First-principles data

At the r2SCAN with HSE06 band edges level, a S-on-Zn antisite defect in ordered ZnSe0.2S0.8 (I-4m2, #119) (site 4e at 0 0 0.2, in the growth that favours it most) shows an E_f(q = +2, EF = E_VBM) of 1.79 eV, an E_f(q = +1, EF = E_VBM) of 1.90 eV, an E_f(q = 0, EF = E_VBM) of 2.53 eV, an E_f(q = -1, EF = E_VBM) of 4.46 eV and an E_f(q = -2, EF = E_VBM) of 6.50 eV.